| Crystal | Symmetry | Case | Functional | Remark | Surface energy [J/m2] |
|---|---|---|---|---|---|
| LaIrPtAl2 (100) | P4/nmm | LaIrPtAl2-terminated, with LaIrPtAl2 beneath | r2SCAN | - | 1.58 |
| Rb2Cu2TiS4 (001) | P4_2/mcm | terminated by half a plane of Rb, with 2 S beneath | r2SCAN | The ionisation energy lies outside the usual range, so it may be wrong | 0.35 |
| YCuOTe | P4/nmm | (101) surface, ending in Te over CuO | r2SCAN | - | 0.70 |
| fluorite-type PtIn2 (100) | - | terminated by half a plane of In, with Pt beneath | r2SCAN | - | 1.29 |